Calculated properties

crystal  system  method  shortest bond length from Cu to the ligand's phosphoryl O [Å]  longest bond length from Cu to the ligand's phosphoryl O [Å]  bond length from Cu to hydroxide [Å]  shortest bond length from Cu to water [Å]  longest bond length from Cu to water [Å]
[Cu(C₂H₅O₇P₂)(OH)(H₂O)₂]²⁻ in aqueous solution  square pyramidal, doublet, ligand bound by 2 phosphoryl O, protonated at alcohol O and phosphoryl O; ligand, in any protonation state: 1-hydroxyethane-1,1-diphosphonate  B3LYP-D4/C-PCM with no outer waters  1.959  2.014  1.901  2.108  2.426